Simulation summary

When Na₄SrLa₃Ta₂V₆O₂₄ (space group R32) (bands: r2scan, kelvin: 600) is calculated with r2SCAN+DMFT on the frontier bands at 600 K, paramagnetic, the calculated electronic gap of the paramagnetic phase from dynamical mean-field theory applied to the frontier bands is 0.0 eV and the paramagnetic-state persistent on-site moment (one Cartesian component) from dynamical mean-field theory on the frontier bands is 0.5 μ_B. We ran r2SCAN+DMFT on the frontier bands at 600 K, paramagnetic on BaVO3 (space group Pm-3m) and found that its calculated electronic gap of the paramagnetic phase from dynamical mean-field theory applied to the frontier bands is 0.0 eV and its paramagnetic-state persistent on-site moment (one Cartesian component) from dynamical mean-field theory on the frontier bands is 0.3 μ_B. We ran r2SCAN+DMFT on the frontier bands at 600 K, paramagnetic on CaMoO₃ (space group P2₁/m) and found that its calculated electronic gap of the paramagnetic phase from dynamical mean-field theory applied to the frontier bands is 0.0 eV and its paramagnetic-state persistent on-site moment (one Cartesian component) from dynamical mean-field theory on the frontier bands is 0.4 μ_B. When LiMoO₃ (space group R3c) (bands: r2scan, kelvin: 600) is calculated with r2SCAN+DMFT on the frontier bands at 600 K, paramagnetic, the calculated electronic gap of the paramagnetic phase from dynamical mean-field theory applied to the frontier bands is 0.0 eV and the paramagnetic-state persistent on-site moment (one Cartesian component) from dynamical mean-field theory on the frontier bands is 0.2 μ_B.